r2SCAN gives MgTiAs2O6 (space group P3m1) a d<sub>h</sub> of 5.8 pC/N, a minimum principal piezoelectric strain coefficient for a field along the polar axis of 0.9 pC/N, a highest piezoelectric charge constant in shear of 10.7 pC/N and a maximum thickness-shear electromechanical coupling coefficient k² of 1.7 %. rev-vdW-DF2 gives trigonal PtBi<sub>2</sub> (platinum dibismuthide) (space group P31m) a magnetic moment per atom of 0.0 μB/atom.